First-principles data

formula  symmetry  system  theory  phonon cutoff energy [meV]
Si2ON2  Cmc21  holes  PBEsol on HSE06 bands  153
TmMgIn  P-62m  -  r2SCAN  37
SnZr₂C MAX phase  -  -  PBEsol with spin–orbit coupling  72
TaW7  Im-3m  -  r2SCAN  28
cubic AlAg₂Sc  Fm3̄m, no. 225  -  r2SCAN  31
rhombohedral ZnNi₄Ti₃  R3̄m, no. 166  -  r2SCAN  37
hexagonal CoWP₂  P6₃/mmc, no. 194  -  r2SCAN  54
orthorhombic CuSr₂Ge₃  Fmmm, no. 69  -  r2SCAN  32
rhombohedral SnPtSi  R3̄m, no. 166  -  PBEsol with spin–orbit coupling  46
orthorhombic AlCu₄Ca  Cmmm, no. 65  -  r2SCAN  42
wurtzite ZnSe  P6₃mc, no. 186  valence-band holes  PBEsol on HSE06 bands with spin–orbit coupling  31
TaNbMn2  P4/mmm  -  r2SCAN  38
cubic Al₂Ru₃La₅  I2₁3, no. 199  -  r2SCAN  34
TaMoC  P4/nmm  -  PBEsol with spin–orbit coupling  86
rhombohedral Ir₃VY₂  R3̄m, no. 166  -  r2SCAN  33
NiCu3  I4/mmm  -  r2SCAN  35
cubic Sn₂Ca₆ON  Fm3̄m, no. 225  -  r2SCAN  50
orthorhombic GaNiNd  Pnma, no. 62  -  r2SCAN  26
tetragonal NiCoSi₄  P4/mmm, no. 123  -  r2SCAN  54
Ta4Nb  I4/m  -  r2SCAN  25
rhombohedral In₃Cu₈Y  R3m, no. 160  -  r2SCAN  34
tetragonal Pd₂CaP₂  I4/mmm, no. 139  -  r2SCAN  57
tetragonal WNbTa₄  P4/mmm, no. 123  -  r2SCAN  26
orthorhombic WP₂  Cmc2₁, no. 36  -  PBEsol with spin–orbit coupling  68
NiAs-type CuSn  P63/mmc  -  PBEsol with spin–orbit coupling  30
hexagonal Ti₃AlN₂  P6₃/mmc, no. 194  -  r2SCAN  76
cubic ZrSb  P2₁3, no. 198  -  PBEsol with spin–orbit coupling  27
cubic NiSc  Pm3̄m, no. 221  -  r2SCAN  36
cubic InIrLi₂  F4̄3m, no. 216  -  PBEsol with spin–orbit coupling  51
tetragonal AlIr₂TaCa  I4̄m2, no. 119  -  PBEsol with spin–orbit coupling  43
D024 Pd₃Zr  P6₃/mmc, no. 194  -  r2SCAN  26
orthorhombic WTa₃  Immm, no. 71  -  r2SCAN  23